DFT results

Formula	Symmetry	Theory	Wavelength at the reflectance minimum [nm]	Reflectance at the dip [%]
HfTiSnC	P-6m2	r²SCAN	580	46
cubic AuSb	Fm3̄m, #225	r²SCAN	540	73
hexagonal Rh₆SrSiSb₃	P6̄m2, #187	r²SCAN	560	49
cubic Cd₂MgYb	Fm3̄m, #225	r²SCAN	480	55
orthorhombic Zn₅Cu₅Y₂	Pmmm, #47	r²SCAN	410	34
tetragonal HfY₂N₃	I4/mmm, #139	r²SCAN	570	2
TiV3C2As2	P3m1	r²SCAN	420	39
tetragonal Ir₂RhZr	P4/mmm, #123	r²SCAN	500	47
tetragonal GaFeY₂	P4/mmm, #123	r²SCAN	740	45
Ba2Pd4PtSb3	P-4m2	r²SCAN	410	31
LiWPt6	P4/mmm	r²SCAN	670	61
HfRhPdAl	F-43m	r²SCAN	520	33
Ca2Au3In	Imm2	r²SCAN	390	34
trigonal Y₃P₂Te	P3̄m1, #164	r²SCAN	740	22
hexagonal Al₂Pt₃La	P6/mmm, #191	r²SCAN	510	51
BaNi2In	R-3m	r²SCAN	530	47